Computed values

Within PBE+rVV10L, a sheet of In5GaTeSe5 (remark: doubtful: it includes the strain energy of another functional's geometry) is found to have an alloy formation energy referenced to the corresponding In$_5$GaSe$_6$ and In$_5$GaTe$_6$ sheets of 6.353 meV per atom.